Computed values

amorphous indium gallium zinc oxide with an atomic ratio of In:Ga:Zn = 5:1:3, In atom (bonded to 5 O; 2.95 Å from the defect) at an O vacancy (charge +2; the missing O was bonded to 1 Ga and 2 Zn; nearest metals Zn at 2.4 Å, Zn at 2.5 Å, Ga at 2.7 Å, In at 2.9 Å and Ga at 3.4 Å); DFT (r2SCAN) (remark: such values missed their lab check, which had only other elements; a learned potential made the glass); quadrupole coupling C_Q of ¹¹⁵In 257 MHz; field-gradient asymmetry η 0.47
amorphous InGaZnO4 of low density (4.75 g/cm³), In atom (bonded to 5 O at 2.02 to 2.40 Å), defect-free, quenched sample 7; r2SCAN with semicore states (remark: such values missed their lab check, which had only other elements; a learned potential made the glass); quadrupole coupling C_Q of ¹¹⁵In 234 MHz
amorphous indium gallium zinc oxide with an atomic ratio of In:Ga:Zn = 3:1:2, In atom (bonded to 5 O at 2.02 to 2.21 Å), defect-free, quenched sample 5; DFT (r2SCAN) (remark: such values missed their lab check, which had only other elements; a learned potential made the glass); quadrupole coupling C_Q of ¹¹⁵In 145 MHz; field-gradient asymmetry η 0.59
amorphous InGaO_x (In/Ga = 3/1), In atom (bonded to 5 O and 1 H; to 6 O without the defect; 1.97 Å from the defect) at an O vacancy holding one H (charge -1; as H on metal; the missing O was bonded to 2 In and 2 Ga; nearest metals Ga at 2.0 Å, In at 2.2 Å, In at 2.4 Å, Ga at 2.5 Å and Ga at 3.3 Å); HSE06 on r2SCAN geometries (remark: such values missed their lab check, which had only other elements; a learned potential made the glass; it may ionize in a larger cell; metals trap two of the electrons, and in HSE06 such forms are almost never as stable as charge +1; includes a lasting rearrangement of the glass); quadrupole coupling C_Q of ¹¹⁵In -167 MHz
amorphous indium gallium zinc oxide with an atomic ratio of In:Ga:Zn = 2:1:1, In atom (bonded to 6 O; 3.79 Å from the defect) at an O vacancy (charge 0; the missing O was bonded to 1 In and 2 Ga; nearest metals Ga at 1.6 Å, Ga at 1.6 Å, In at 2.1 Å, Zn at 3.2 Å and In at 3.2 Å); DFT (r2SCAN) (remark: such values missed their lab check, which had only other elements; a learned potential made the glass); quadrupole coupling C_Q of ¹¹⁵In -101 MHz; field-gradient asymmetry η 0.27
amorphous indium gallium zinc oxide with an atomic ratio of In:Ga:Zn = 5:1:6, In atom (bonded to 4 O; 3.56 Å from the defect) at interstitial H (charge -1; as a hydroxyl; nearest metals Zn at 2.4 Å, Zn at 2.5 Å, In at 2.7 Å, Zn at 2.9 Å and Zn at 3.3 Å); HSE06 on r2SCAN geometries (remark: such values missed their lab check, which had only other elements; a learned potential made the glass; it may ionize in a larger cell; metals trap two of the electrons, and in HSE06 such forms are almost never as stable as charge +1); quadrupole coupling C_Q of ¹¹⁵In 143 MHz
amorphous In-Ga-Zn oxide (In:Ga:Zn = 4:1:1), In atom (bonded to 5 O; 3.52 Å from the defect) at interstitial H (charge -1; as a hydroxyl; nearest metals In at 2.3 Å, Zn at 2.4 Å, In at 2.6 Å, In at 2.7 Å and In at 3.4 Å); HSE06 on r2SCAN geometries (remark: such values missed their lab check, which had only other elements; a learned potential made the glass; it may ionize in a larger cell; metals trap two of the electrons, and in HSE06 such forms are almost never as stable as charge +1; includes a lasting rearrangement of the glass); quadrupole coupling C_Q of ¹¹⁵In -109 MHz
amorphous In-Zn oxide (In:Zn = 5:1), In atom (bonded to 5 O; to 6 O without the defect; 2.69 Å from the defect) at interstitial H (charge -1; as a hydroxyl; nearest metals Zn at 2.4 Å, Zn at 2.5 Å, In at 2.7 Å, In at 2.7 Å and In at 3.5 Å); HSE06 on r2SCAN geometries (remark: such values missed their lab check, which had only other elements; a learned potential made the glass; it may ionize in a larger cell; metals trap two of the electrons, and in HSE06 such forms are almost never as stable as charge +1; includes a lasting rearrangement of the glass); quadrupole coupling C_Q of ¹¹⁵In 262 MHz
amorphous indium gallium zinc oxide with an atomic ratio of In:Ga:Zn = 10:1:1, In atom (bonded to 6 O; to 5 O without the defect; 3.88 Å from the defect) at an O vacancy (charge 0; the missing O was bonded to 3 In; nearest metals In at 1.9 Å, In at 2.0 Å, In at 2.3 Å, In at 3.5 Å and In at 3.8 Å); DFT (r2SCAN) (remark: such values missed their lab check, which had only other elements; a learned potential made the glass; it may ionize in a larger cell); quadrupole coupling C_Q of ¹¹⁵In -127 MHz; field-gradient asymmetry η 0.83
amorphous In-Ga-Zn oxide (In:Ga:Zn = 4:2:3), In atom (bonded to 6 O at 2.06 to 2.32 Å), defect-free, quenched sample 3; DFT (r2SCAN) (remark: such values missed their lab check, which had only other elements; a learned potential made the glass); quadrupole coupling C_Q of ¹¹⁵In -298 MHz; field-gradient asymmetry η 0.48